Computed values

Fe1 In1 Rh2 (No. 123), at 12 GPa by SevenNet-l3i5 (machine-learned potential) (remark: without LO-TO splitting) -> highest zone-center phonon 227 cm-1